We ran PBEsol ΔSCF on r2SCAN+rVV10 geometries on an F atom (bonded to Hf of the surface) of reacted MoF6 (split into F4Mo (on Hf and O) and 2 × F (on Hf)) on bare monoclinic HfO2(001) (coverage 0.95 per nm²) (remark: not checked against measurements; the surface is metastable, as it has a lower form; other products may be lower) and found that its F 1s XPS chemical shift referenced to the F atom bonded to Mo in the free MoF₆ molecule is -3.35 eV. When an F atom (in C4HF6; bonded to C; F-C 1.31 Å; one of 2 alike) of reacted hexafluorobutadiene (turned into C4HF6 (with H from the slab, on Ru)) on Ru(0001) fully covered with fcc-site H (0.99 nm⁻² coverage) is calculated with PBEsol ΔSCF on r2SCAN+rVV10 geometries (remark: not checked against measurements; other products may be lower), the ΔEB(F 1s) + Φ(adsorbate-free surface), relative to gaseous C₄F₆ F bonded to C at 1.31 Å is -2.13 eV. When an F atom (bonded to Si of the surface) of reacted WF6 (split into F5W (on Ge and Si) and F (on Si)) on bare Si0.5Ge0.5(100), with buckled dimers (p(2×2)) (coverage 0.82 per nm²) is calculated with r2SCAN ΔSCF on r2SCAN+rVV10 geometries (remark: not checked against measurements; one random arrangement of the alloy; other products may be lower; less sure, as electrons probably drifted into a level that the hole pulls down), the F 1s XPS chemical shift referenced to the F atom bonded to W in the free WF₆ molecule is -3.12 eV and the core-hole screening part of the F 1s CLS relative to F bonded to W in an isolated WF₆ molecule is -1.59 eV. We ran r2SCAN ΔSCF on r2SCAN+rVV10 geometries on an F atom (in C4F5; bonded to C; F-C 1.30 Å) of reacted hexafluorobutadiene (split into F (on Ga) and C4F5 (on Ga and O)) on clean β-Ga₂O₃(010) surface (0.73 nm⁻² coverage) (remark: not checked against measurements; the surface is metastable, as it has a lower form; other products may be lower) and found that its shift in F 1s binding energy relative to F–C in gaseous C₄F₆ at 1.31 Å bond length is -1.47 eV, its initial-state part of the F 1s shift (relative to F bonded to C in gaseous C4F6, F-C 1.31 Å) is 0.05 eV and its final-state (screening) part of the F 1s shift (relative to F bonded to C in gaseous C4F6, F-C 1.31 Å) is -1.52 eV. We ran r2SCAN ΔSCF on r2SCAN+rVV10 geometries on an F atom (bonded to C; F-C 1.30 Å; one of 2 alike) of intact adsorbed hexafluorobutadiene on clean AlN(101̄0) (1.08 nm⁻² coverage) (remark: not checked against measurements; at best metastable, as a reacted form is lower) and found that its shift in F 1s binding energy relative to F–C in gaseous C₄F₆ at 1.31 Å bond length is -1.22 eV, its initial-state part of the F 1s shift (relative to F bonded to C in gaseous C4F6, F-C 1.31 Å) is -0.20 eV and its final-state (screening) part of the F 1s shift (relative to F bonded to C in gaseous C4F6, F-C 1.31 Å) is -1.02 eV. We ran PBEsol ΔSCF on r2SCAN geometries on a fluorine–boron defect pair (Fᵢ–B_C) in 4H-SiC (4H polytype, charge +2, on the C site with 4 Si at 1.89 Å, atom: F with 1 B at 1.41 Å and 1 Si at 1.85 Å, part of the defect) (remark: such values missed their lab check, which had only other elements) and found that its F 1s core-level binding energy shift relative to substitutional F on the C site in charge state +1 is 1.57 eV. We ran PBEsol ΔSCF on r2SCAN+rVV10 geometries on an F atom (in F4S, which has no bond to the surface; bonded to S; one of 2 alike) of reacted SF6 (split into F4S (with no bond to the surface) and 2 × F (on Ti)) on TiN(111) with NH adsorbed at 100% of the lattice positions that the next N atoms would occupy (1.08 nm⁻² coverage) (remark: not checked against measurements; an idealized termination; other products may be lower; a charge-transfer final state, so the main line may lie higher) and found that its ΔBE(F 1s) vs. F bonded to S in SF₆(g) (adsorbate-free surface work function Φ added) is -4.76 eV. We ran HSE06 ΔSCF on r2SCAN+rVV10 geometries on an F atom (in F2N; bonded to N; one of 2 alike) of reacted NF3 (split into F2N (on Ge) and F (on Ge)) on Ge(100)-(2×1), with one H on each dimer atom (coverage 0.78 per nm²) (remark: not checked against measurements; other products may be lower; less sure, as electrons probably drifted into a level that the hole pulls down) and found that its F 1s XPS chemical shift referenced to the F atom bonded to N in the free NF₃ molecule is -4.54 eV. When a fluorine–fluorine defect pair (FO–FO) in alpha-quartz GeO₂ (P3₁21, trigonal) (charge 0, atom: F with 1 Ge at 1.77 Å, part of the defect) is calculated with r2SCAN ΔSCF (remark: such values missed their lab check, which had only other elements), the F 1s core-level binding energy shift relative to substitutional F on the O site in charge state +1 is -2.13 eV, the initial-state contribution to the F 1s core-level shift relative to substitutional F on the O site in charge state +1 is -2.15 eV and the final-state screening term in ΔEB(F 1s) relative to F_O(q = +1) is 0.02 eV.